Simulation summary

At the PBEsol level, Fe1 Mn2 N1 Ti3 [Fd-3m] shows a largest atomic magnetic moment of 1.04 μB, a magnetisation μ$_{0M}$ of 0.31 T, an abs(P(E$_F$)) of 39 % and an energy gain of the FM state over the most stable alternative spin configuration of 10 meV per magnetic atom. According to r²SCAN, V4CrRh [Cmmm] (remark: the magnetic order is undecided) has a largest atomic magnetic moment of 0.88 μB, a magnetisation μ$_{0M}$ of 0.00 T, an abs(P(E$_F$)) of 0.00 % and an energy gain of the FM state over the most stable alternative spin configuration of -1.4 meV per magnetic atom.